Calculated properties

GGA-PBE run on AsGa₃In₃P₂Sb₃ (space group Pm) (remark: doubtful: it includes the strain energy of another functional's geometry) finished: energy of mixing from InGaAsSb and InGaPSb in the Pm structure = 3.501 meV/atom